Compound; Case; Theory; Remark; Result
restructured variant of non-crystalline Si3N4 carrying both NH and F; one impact of a neutral 50 eV Ar atom, incidence angle 30° to the normal, impact parameters 0.63 Å (N, 1.0 Å below the top) and 1.27 Å (H, 0.8 Å below the top), 0 K, depth zero at the highest host atom, positive inward, negative outward; r2SCAN molecular dynamics; "the slab is thin for this impact; one trajectory, not a mean; a learned potential made the glass"; "depth of the projectile (at 0.8 fs) -3.24 Å; depth of the projectile (at 5 fs) -2.68 Å; depth of the projectile (at 9.2 fs) -2.12 Å; depth of the projectile (at 13.4 fs) -1.56 Å; depth of the projectile (at 17.7 fs) -1.01 Å; depth of the projectile (at 22.2 fs) -0.48 Å"
bromine-terminated silicon (100) in the 2×1 reconstruction (one Br at each end of every dimer); one impact of a neutral 5 eV F atom, normal incidence, aimed 0.1 Å from the highest Si atom, on a line passing 0.77 Å from an Br 2.1 Å above the top and 0.10 Å from an Si at the top, slab at 0 K, depths below the host's highest atom, negative above it; r2SCAN molecular dynamics; one trajectory, not a mean; "depth of the projectile (at 51.2 fs) -3.27 Å; depth of the projectile (at 62 fs) -3.37 Å; depth of the projectile (at 73.6 fs) -3.60 Å; depth of the projectile (at 85.1 fs) -4.00 Å; depth of the projectile (at 107.8 fs) -4.84 Å; depth of the projectile (at 119.3 fs) -5.25 Å"
Cl:Si0.5Ge0.5(100)-2×1 with one terminal Cl on each of the two atoms of every dimer; one impact of a neutral 50 eV Ar atom, along the surface normal, aimed 0.1 Å off the outermost atom (Cl), line of flight 0.10 Å from Cl located 2.0 Å above the top and 0.75 Å from Ge at the top, substrate at 0 K, depths positive below the host's highest atom, negative above; r2SCAN molecular dynamics; "the slab is thin for this impact; one trajectory, not a mean"; "depth of the projectile (at 0.8 fs) -5.71 Å; depth of the projectile (at 5 fs) -5.06 Å; depth of the projectile (at 9.2 fs) -4.41 Å; depth of the projectile (at 13.5 fs) -3.76 Å; depth of the projectile (at 18.8 fs) -3.14 Å; depth of the projectile (at 20 fs) -3.06 Å"
F-bearing amorphous SiO2, rearranged; one impact of a neutral 25 eV F atom, normal incidence, impact parameters 0.56 Å to F (1.4 Å deep) and 0.92 Å to Si (2.3 Å deep), slab at 0 K, depth measured from the topmost host atom, positive inward; r2SCAN molecular dynamics; "the slab is thin for this impact; one trajectory, not a mean; a learned potential made the glass"; "depth of the projectile (at 0.6 fs) -1.40 Å; depth of the projectile (at 4.5 fs) -0.77 Å; depth of the projectile (at 8.5 fs) -0.15 Å; depth of the projectile (at 13.8 fs) 0.55 Å; depth of the projectile (at 21.3 fs) 0.95 Å; depth of the projectile (at 29.9 fs) 1.23 Å"
initially bare W(110) after adding 14.2 O per nm²; one impact of a neutral 15 eV Ar atom, incident along the normal, aimed at a point 0.1 Å from the middle of the widest gap between the top atoms, on a line that passes 1.47 Å from O 1.2 Å above the top and 1.59 Å from O 1.2 Å above the top, slab at 0 K, depths below the host's highest atom, negative above it; r2SCAN molecular dynamics; one trajectory, not a mean; "depth of the projectile (at 1.3 fs) -4.18 Å; depth of the projectile (at 8.9 fs) -3.53 Å; depth of the projectile (at 16.6 fs) -2.90 Å; depth of the projectile (at 26.3 fs) -2.20 Å; depth of the projectile (at 45.3 fs) -1.64 Å; depth of the projectile (at 47.5 fs) -1.65 Å"
clean Mo(110) surface; one impact of a neutral 25 eV H atom, normal incidence, impact parameter 0.87 Å to a topmost Mo and 0.84 Å to a second Mo 2.1 Å below the top, T = 0 K, at maximum force on the projectile; r2SCAN molecular dynamics; "the slab is thin for this impact; one trajectory, not a mean; leaves out the loss to the electrons, which may be larger"; depth of the projectile (below the host's highest atom, negative above it) 6.22 Å
bare (100)-oriented TiN surface; one impact of a neutral 5 eV F atom, normal incidence, aim offset 0.1 Å from the highest Ti atom, miss distances 0.10 Å from Ti at 0.2 Å depth and 0.10 Å from N at 2.2 Å depth, slab 0 K, depth below the host's highest atom, negative above; r2SCAN molecular dynamics; one trajectory, not a mean; "depth of the projectile (at 1 fs) -2.91 Å; depth of the projectile (at 7.9 fs) -2.28 Å; depth of the projectile (at 14.3 fs) -1.65 Å; depth of the projectile (at 20.6 fs) -1.18 Å; depth of the projectile (at 25.7 fs) -1.35 Å; depth of the projectile (at 35.4 fs) -1.97 Å"
F-bearing amorphous Al2O3, rearranged; one impact of a neutral 25 eV Ar atom, along the surface normal, aimed 0.1 Å off the outermost atom (F), line of flight 0.07 Å from F located 1.3 Å above the top and 0.98 Å from Al at the top, substrate at 0 K, depths positive below the host's highest atom, negative above; r2SCAN molecular dynamics; "one trajectory, not a mean; a learned potential made the glass"; "depth of the projectile (at 100.9 fs) -0.71 Å; depth of the projectile (at 142.9 fs) -0.32 Å; depth of the projectile (at 181.9 fs) -0.67 Å; depth of the projectile (at 237.7 fs) -1.89 Å; depth of the projectile (at 264.7 fs) -2.53 Å"